transition-state theory on HSE06-D3(BJ)//r2SCAN+rVV10 predicts that the reaction O-H* + AlMe2(OiPr) → O-AlMe2* + iPrOH (AlMe2(OiPr) = isopropoxodimethylaluminium) at a full inhibitor layer of acetic acid (bound by AcOH + OH* → C2H3O2* + H2O; 3.4 per nm²), less one molecule per cell, on amorphous SiO2 film surface with an areal OH density of 4.1/nm² (in-plane cell area 1.45 nm², pressure of the gas 10 Pa) (remark: not checked against measurements; one patch of a glass that a learned potential made; the slab has a lower form; with estimated vibrations) has a Arrhenius activation energy of the reaction from the adsorbed state (250 °C) of 0.32 eV, a log10 of the rate constant of the reaction from the adsorbed state in s⁻¹ (250 °C) of 10.0, a log10 of the reverse rate constant in s⁻¹ (250 °C) of 4.5, a Arrhenius activation energy of desorption of the gaseous product (250 °C) of 0.97 eV, a log10 of the rate constant of desorption of the gaseous product in s⁻¹ (250 °C) of 7.6 and a log10 of the reaction probability per collision (250 °C) of 0.0.

transition-state theory on ωB97M-V//r2SCAN+rVV10 predicts that the reaction O-H* + Mo(NtBu)2(NMe2)2 → O-Mo(NtBu)2(NMe2)* + HNMe2 (Mo(NtBu)2(NMe2)2 = bis(tert-butylimido)bis(dimethylamido)molybdenum) at a full inhibitor layer of acetylacetone (enol) (bound by Hacac + OH* → C5H7O2* + H2O; 3.6 per nm²) on amorphous Al2O3 with 7.2 OH per nm² (1.11 nm² cell, gas at 10 Pa) (remark: not checked against measurements; a surface atom is drawn up, over an unknown barrier; an unconfirmed saddle; crowded by its periodic images; one patch of a glass that a learned potential made; the slab has a lower form; with estimated vibrations) has a Arrhenius activation energy of the reaction from the adsorbed state (250 °C) of 1.47 eV and a log10 of the rate constant of the reaction from the adsorbed state in s⁻¹ (250 °C) of -4.1.

transition-state theory on rev-vdW-DF2//r2SCAN+rVV10 gives the reaction Mo(MeCp)(CO)2(NO) → O* + C8H7MoNO2* (Mo(MeCp)(CO)2(NO) = dicarbonyl(methylcyclopentadienyl)(nitrosyl)molybdenum) at a full inhibitor layer of acetylacetone (enol) (bound by Hacac → C5H7O2* + ½ H2; 3.3 per nm²) on clean Mo(110) surface (in-plane cell area 1.54 nm², pressure of the gas 10 Pa) (remark: not checked against measurements; a higher saddle may lie on the way; the inhibitors move aside, over an unknown barrier; with estimated vibrations) a Arrhenius activation energy of the reaction from the adsorbed state (250 °C) of 2.34 eV, a log10 of the rate constant of the reaction from the adsorbed state in s⁻¹ (250 °C) of -13.0 and a log10 of the reaction probability per collision (250 °C) of -26.7.

transition-state theory on r2SCAN+rVV10 predicts that the reaction [C5H4N]* + Hf(NMe2)4 → NMe2* + [C5H4N]Hf(NMe2)3* (Hf(NMe2)4 = tetrakis(dimethylamido)hafnium) at a full inhibitor layer of pyridine (bound by pyridine → C5H4N* + ½ H2; 4.5 per nm²) on bare TiN(100) (1.78 nm² cell, gas at 10 Pa) (remark: not checked against measurements; from a constrained structure, not a true saddle; with estimated vibrations) has a Arrhenius activation energy of the reaction from the adsorbed state (250 °C) of 5.57 eV, a log10 of the prefactor of the reaction from the adsorbed state in s⁻¹ (250 °C) of 7.8, a log10 of the rate constant of the reaction from the adsorbed state in s⁻¹ (250 °C) of -45.9 and a log10 of the reaction probability per collision (250 °C) of -59.5.